Calculated properties

* HfZr2SiC4 (P3m1), -1.5% biaxial strain in the (11-20) plane: DFT-r2SCAN a 3.436 Å, c-axis length 11.26 Å, density ρ 6.208 g/cm3, avg. NN distance r_NN 2.055 Å, minimum distance from Si to its nearest neighbors 1.875 Å, first-shell Si bond distance (max.) 2.093 Å
* SiC (P3m1, trigonal), uniaxial strain ε = -1.5% along [11-20]: PET-OMAD-S (machine-learned potential) lowest zone-center optical phonon frequency (negative if imaginary) 159.4 cm^-1